Computed values

1:2 ordered perovskite barium calcium niobate was studied in HSE06, where its calculated E_gap equals 4.29 eV.
Zn4OS3 (P-43m) was studied in r²SCAN, where its E_form equals -1.07 eV atom⁻¹.
Within r²SCAN, a CsYW2O8(11-2) slab (C2/c) is found to have a surface energy σ of 0.63 J/m².
Sr2As (I4/mmm) was studied in r²SCAN, where its mass density equals 4.21 g/cm3, its energy relative to the most stable decomposition products equals 88 meV per atom, its atomisation energy per atom equals 3.20 eV atom⁻¹ and its density of states at the Fermi energy equals 0.24 per eV per atom.
Within HSEsol, Sn11RuO24 (Pmmm) is found to have a mean atomic volume of 11.7 Å^3/atom.
TaMn (Pm-3m) was studied in PBEsol, where its shear modulus equals 117 GPa and its tensile modulus equals 306 GPa.
CoGa2Al (Cmcm) was studied in r²SCAN, where its mean atomic volume equals 13.9 Å^3/atom.
BaLaCuTe3 (Cmcm) was studied in r²SCAN, where its E_form equals -1.54 eV atom⁻¹.